Simulation summary

Calculations on the band of the skeletal bend at C bonded to three C, Pt and Ru (mixed with the C-C stretch of CH2 bonded to C and Ru; rock of CH2 bonded to C and Ru; the highest in wavenumber of 4 such; one mode per cell) at the reacting site after the step Pt(MeCp)Me3 → C9H15Pt* + H* (Pt(MeCp)Me3 dissociates at a C-H bond of the ring's methyl) on Ru(0001) with hcp-site O at one-quarter-monolayer coverage in a (2×2) arrangement (cell area 1.0 nm²) with rev-vdW-DF2 (remark: not checked against measurements; the product may have lower forms) yield an IR intensity per cell with the field normal to the surface of 1.8 km/mol.
With PBEsol, we obtain for the band of the rock of CH3 bonded to Si (mixed with the antisymmetric Si-C stretch of CH3 bonded to Si; the 3rd highest in wavenumber of 3 such; 2 modes per cell) at the reacting site before the step O-SiMe3* + TiCl4 → O-TiCl3* + SiMe3Cl (earlier: SiMe3(NMe2) binds at O-H and loses NMe2 as HNMe2) on hydroxyl-terminated α-Al2O3(0001) (15.3 μ-OH/nm²) (cell area 1.4 nm²) (remark: not checked against measurements; rough, from few k-points) a sum of the two in-plane components of the infrared intensity per cell of 40 km/mol.